Computed values

## OH-terminated amorphous SiO2 (4.1 OH nm⁻²), reaction O-H* + Ru(cymene)(chd) → O-Ru(chd)(cymene·H)* (Ru(cymene)(chd) = (1,3-cyclohexadiene)(p-cymene)ruthenium) at a full inhibitor layer of acetic acid (bound by AcOH + OH* → C2H3O2* + H2O; 3.4 per nm²), 1.45 nm² slab cell, gas phase at 10 Pa
transition-state theory on optB88-vdW//r²SCAN+rVV10 results
remark: not checked against measurements; an unconfirmed saddle; one patch of a glass that a learned potential made; the product can fall back, so it assumes a further step that takes 1 s; the slab has a lower form; with estimated vibrations
log10 of the net turnover frequency in s⁻¹ at 150 °C, neglecting competing reactions: -27.2
log10 of the net turnover frequency in s⁻¹ at 250 °C, neglecting competing reactions: -25.1
log10 of the net turnover frequency in s⁻¹ at 350 °C, neglecting competing reactions: -23.7

## clean Mo(110), reaction MoOF4 → MoOF4* (between the inhibitors) at a full inhibitor layer of butanethiol (bound by BuSH → C4H9S* + ½ H2; 5.9 per nm²), less one molecule per cell,, 1.54 nm² slab cell, gas phase at 10 Pa
transition-state theory on rev-vdW-DF2//r²SCAN+rVV10 results
remark: not checked against measurements; from a constrained structure, not a true saddle; other bonds change too; the adsorbed precursor is ionized, so this holds only at about one per cell; the inhibitors move aside, over an unknown barrier; the top may be a constrained point on the way into the layer; with estimated vibrations
log10 of the net turnover frequency in s⁻¹ at 250 °C, neglecting competing reactions: 4.2
log10 of the net turnover frequency in s⁻¹ at 400 °C, neglecting competing reactions: 4.2
log10 of the net turnover frequency in s⁻¹ at 550 °C, neglecting competing reactions: 3.3

## amorphous Si3N4 with 4.3×10¹⁴ cm⁻² NH2 and 4.3×10¹⁴ cm⁻² NH, reaction [C5HF6O2]* + MoCl5 → Cl* + [C5HF6O2]MoCl4 at a full inhibitor layer of hexafluoroacetylacetone (enol) (bound by Hhfac + NH2* → C5HO2F6* + NH3; 1.7 per nm²), 1.16 nm² slab cell, gas phase at 10 Pa
transition-state theory on HSE06-D3(BJ)//r²SCAN+rVV10 results
remark: not checked against measurements; a higher saddle may lie on the way; its edge-sharing tetrahedra may be unusually reactive; its electronic state is in doubt; one patch of a glass that a learned potential made; the slab has a lower form; with estimated vibrations
log10 of the net turnover frequency in s⁻¹ at 250 °C, neglecting competing reactions: -20.0
log10 of the net turnover frequency in s⁻¹ at 400 °C, neglecting competing reactions: -15.9
log10 of the net turnover frequency in s⁻¹ at 550 °C, neglecting competing reactions: -13.2

## amorphous HfO2 with 6.7 OH per nm², reaction [C6H6N]* + Hf(MeCp)2Me(OMe) → Me* + [C6H6N]Hf(MeCp)2(OMe) (Hf(MeCp)2Me(OMe) = methoxo(methyl)bis(methylcyclopentadienyl)hafnium) at a full inhibitor layer of aniline (bound by aniline + OH* → C6H6N* + H2O; 4.2 per nm²), 1.19 nm² cell, gas at 10 Pa
transition-state theory on ωB97M-V//r²SCAN+rVV10 results
remark: not checked against measurements; a higher saddle may lie on the way; from a constrained structure, not a true saddle; one patch of a glass that a learned potential made; with estimated vibrations
log10 of the net turnover frequency in s⁻¹ at 150 °C, neglecting competing reactions: -23.7
log10 of the net turnover frequency in s⁻¹ at 250 °C, neglecting competing reactions: -19.9
log10 of the net turnover frequency in s⁻¹ at 350 °C, neglecting competing reactions: -17.4

## clean TiN (100) facet, reaction Hf(NMe2)4 → C8H23HfN4* + H* (by C-H scission, on the surface's metal atoms; Hf(NMe2)4 = tetrakis(dimethylamido)hafnium) at a full inhibitor layer of butylphosphonic acid (bound by BuPO3H2 → PC4H10O3* + ½ H2; 5.6 per nm²), less one molecule per cell,, 1.78 nm² slab cell, gas phase at 10 Pa
transition-state theory on optB88-vdW//r²SCAN+rVV10 results
remark: not checked against measurements; from a constrained structure, not a true saddle; the final products' energy is unknown; with estimated vibrations
log10 of the net turnover frequency in s⁻¹ at 150 °C, neglecting competing reactions: -42.2
log10 of the net turnover frequency in s⁻¹ at 250 °C, neglecting competing reactions: -35.6
log10 of the net turnover frequency in s⁻¹ at 350 °C, neglecting competing reactions: -31.0

## OH-terminated amorphous TiO2 (4.1 OH nm⁻²), reaction O-H* + MoO2Cl2 → O-MoO2Cl* + HCl at a full inhibitor layer of ethanol (bound by EtOH + OH* → C2H5O* + H2O; 4.1 per nm²), less one molecule per cell,, 1.46 nm² slab cell, gas phase at 10 Pa
transition-state theory on HSE06-D3(BJ)//r²SCAN+rVV10 results
remark: not checked against measurements; from a constrained structure, not a true saddle; one patch of a glass that a learned potential made; the products lie above the transition state; with estimated vibrations
log10 of the net turnover frequency in s⁻¹ at 250 °C, neglecting competing reactions: -0.1
log10 of the net turnover frequency in s⁻¹ at 400 °C, neglecting competing reactions: 1.0
log10 of the net turnover frequency in s⁻¹ at 550 °C, neglecting competing reactions: 1.0

## OH-terminated amorphous Al2O3 (7.2 OH nm⁻²), reaction O-H* + MoO2Br2 → O-MoO2Br* + HBr, 1.11 nm² slab cell, gas phase at 10 Pa
transition-state theory on HSE06-D3(BJ)//r²SCAN+rVV10 results
remark: r2SCAN+rVV10 missed its lab check on sticking probabilities; includes a surface proton's move; one patch of a glass that a learned potential made; other bonds change too; the slab has a lower form
log10 of the net turnover frequency in s⁻¹ at 150 °C, neglecting competing reactions: 4.2
log10 of the net turnover frequency in s⁻¹ at 250 °C, neglecting competing reactions: 4.1
log10 of the net turnover frequency in s⁻¹ at 350 °C, neglecting competing reactions: 4.1
log10 of the net turnover frequency in s⁻¹ at 450 °C, neglecting competing reactions: 4.1

## bare Ru(0001), reaction [C5H7O2]* + Ru(chd)(CO)3 → [C5H7O2]Ru(chd)(CO)2* + CO (Ru(chd)(CO)3 = tricarbonyl(1,3-cyclohexadiene)ruthenium) at a full inhibitor layer of acetylacetone (enol) (bound by Hacac → C5H7O2* + ½ H2; 2.5 per nm²), 1.57 nm² cell, gas at 10 Pa
transition-state theory on rev-vdW-DF2//r²SCAN+rVV10 results
remark: not checked against measurements; an unconfirmed saddle; with estimated vibrations
log10 of the net turnover frequency in s⁻¹ at 150 °C, neglecting competing reactions: -18.3
log10 of the net turnover frequency in s⁻¹ at 250 °C, neglecting competing reactions: -15.6
log10 of the net turnover frequency in s⁻¹ at 350 °C, neglecting competing reactions: -13.7

## hydroxylated monoclinic ZrO2(-111), with 4.5 bridging OH per nm², reaction [C2H3O2]* + MoCl5 → Cl* + [C2H3O2]MoCl4* at a full inhibitor layer of acetic acid (bound by AcOH + OH* → C2H3O2* + H2O; 4.5 per nm²), 1.33 nm² cell, gas at 10 Pa
transition-state theory on optB88-vdW//r²SCAN+rVV10 results
remark: not checked against measurements; an unconfirmed saddle; in the adsorbed product the ligand only bridges to the surface; other bonds change too; the product can fall back, so it assumes a further step that takes 1 s; with estimated vibrations
log10 of the net turnover frequency in s⁻¹ at 250 °C, neglecting competing reactions: -5.3
log10 of the net turnover frequency in s⁻¹ at 400 °C, neglecting competing reactions: -7.2
log10 of the net turnover frequency in s⁻¹ at 550 °C, neglecting competing reactions: -8.4

## clean Cu(111), reaction [C2F3O2]* + HfCp(NMe2)3 → NMe2* + [C2F3O2]Hf(C5H5)(NMe2)2* (HfCp(NMe2)3 = (cyclopentadienyl)tris(dimethylamido)hafnium) at a full inhibitor layer of CF3COOH (bound by CF3COOH → C2O2F3* + ½ H2; 6.1 per nm²), 1.48 nm² slab cell, gas phase at 10 Pa
transition-state theory on r²SCAN+rVV10 results
remark: not checked against measurements; a surface atom is drawn up, over an unknown barrier; an unconfirmed saddle; its electronic state is in doubt; the adsorbed precursor is ionized, so this holds only at about one per cell; the product can fall back, so it assumes a further step that takes 1 s; with estimated vibrations
log10 of the net turnover frequency in s⁻¹ at 150 °C, neglecting competing reactions: -24.1
log10 of the net turnover frequency in s⁻¹ at 250 °C, neglecting competing reactions: -22.5
log10 of the net turnover frequency in s⁻¹ at 350 °C, neglecting competing reactions: -21.3

## amorphous MoO3 surface bearing 4.1 OH groups per square nanometer, a model of the native oxide on Mo metal, reaction MoOF4 → MoOF3* + F*, 1.46 nm² slab cell, gas phase at 10 Pa
transition-state theory on r²SCAN+rVV10 results
remark: this method missed its lab check on sticking probabilities; from a constrained structure, not a true saddle; one patch of a glass that a learned potential made; the product can fall back, so it assumes a further step that takes 1 s; with estimated vibrations
log10 of the net turnover frequency in s⁻¹ at 150 °C, neglecting competing reactions: -4.4
log10 of the net turnover frequency in s⁻¹ at 250 °C, neglecting competing reactions: -6.0
log10 of the net turnover frequency in s⁻¹ at 350 °C, neglecting competing reactions: -7.1
log10 of the net turnover frequency in s⁻¹ at 450 °C, neglecting competing reactions: -7.9

## AlN(0001) with a mixed 3:1 NH2:NH3 termination, one group on every top Al atom, reaction N-H* + HfCp2Me2 → N-Hf(C5H5)Me2* + CpH (HfCp2Me2 = bis(cyclopentadienyl)dimethylhafnium), 1.00 nm² slab cell, gas phase at 10 Pa
transition-state theory on r²SCAN+rVV10 results
remark: this method missed its lab check on sticking probabilities; crowded by its periodic images; other bonds change too; the polar slab has an unscreened field
log10 of the net turnover frequency in s⁻¹ at 150 °C, neglecting competing reactions: -24.5
log10 of the net turnover frequency in s⁻¹ at 250 °C, neglecting competing reactions: -20.1
log10 of the net turnover frequency in s⁻¹ at 350 °C, neglecting competing reactions: -17.2
log10 of the net turnover frequency in s⁻¹ at 450 °C, neglecting competing reactions: -15.0

## Cl-covered Si0.5Ge0.5(100)-(2×1) in which both atoms of every dimer carry one Cl each, reaction Cl* + Si2H6 → SiH3* + SiH3Cl, 1.22 nm² slab cell, gas phase at 10 Pa
transition-state theory on HSE06-D3(BJ)//r²SCAN+rVV10 results
remark: r2SCAN+rVV10 missed its lab check on sticking probabilities; a lower, reacted state exists; one random arrangement of the alloy; with estimated vibrations
log10 of the net turnover frequency in s⁻¹ at 150 °C, neglecting competing reactions: -18.0
log10 of the net turnover frequency in s⁻¹ at 250 °C, neglecting competing reactions: -14.5
log10 of the net turnover frequency in s⁻¹ at 350 °C, neglecting competing reactions: -12.0
log10 of the net turnover frequency in s⁻¹ at 450 °C, neglecting competing reactions: -10.3

## clean W(110), reaction Hf(NMe2)4 → C8H23HfN4* + H* (by C-H scission; Hf(NMe2)4 = tetrakis(dimethylamido)hafnium) at a full inhibitor layer of CF3COOH (bound by CF3COOH → C2OF3* + O* + ½ H2; 3.4 per nm²), 1.48 nm² slab cell, gas phase at 10 Pa
transition-state theory on optB88-vdW//r²SCAN+rVV10 results
remark: not checked against measurements; a product has no bond to the surface, and might desorb; assumes that the H is carried off; from a constrained structure, not a true saddle; the adsorbed precursor is ionized, so this holds only at about one per cell; with estimated vibrations
log10 of the net turnover frequency in s⁻¹ at 150 °C, neglecting competing reactions: 4.1
log10 of the net turnover frequency in s⁻¹ at 250 °C, neglecting competing reactions: 4.1
log10 of the net turnover frequency in s⁻¹ at 350 °C, neglecting competing reactions: 4.0

## GaN(0001) with a mixed 3:1 OH:H2O termination, one group on every top Ga atom, reaction OH* + aniline → NHPh* + H2O, 1.05 nm² slab cell, gas phase at 10 Pa
transition-state theory on r²SCAN+rVV10 results
remark: this method missed its lab check on sticking probabilities; other bonds change too; the polar slab has an unscreened field; the slab has a lower form
log10 of the net turnover frequency in s⁻¹ at 150 °C, neglecting competing reactions: -7.1
log10 of the net turnover frequency in s⁻¹ at 250 °C, neglecting competing reactions: -6.4
log10 of the net turnover frequency in s⁻¹ at 350 °C, neglecting competing reactions: -5.9
log10 of the net turnover frequency in s⁻¹ at 450 °C, neglecting competing reactions: -5.5

## OH-terminated amorphous Ta2O5 (4.7 OH nm⁻²), reaction Mo(C6H6)2 → Mo(C6H6)* + C6H6, 1.27 nm² slab cell, gas phase at 10 Pa
transition-state theory on optB88-vdW//r²SCAN+rVV10 results
remark: r2SCAN+rVV10 missed its lab check on sticking probabilities; a lower path may exist; a structure isn't fully relaxed; one patch of a glass that a learned potential made; the adsorbed product is no minimum; the products lie above the transition state; the slab has a lower form; with estimated vibrations
log10 of the net turnover frequency in s⁻¹ at 150 °C, neglecting competing reactions: -15.8
log10 of the net turnover frequency in s⁻¹ at 250 °C, neglecting competing reactions: -11.2
log10 of the net turnover frequency in s⁻¹ at 350 °C, neglecting competing reactions: -8.9
log10 of the net turnover frequency in s⁻¹ at 450 °C, neglecting competing reactions: -7.3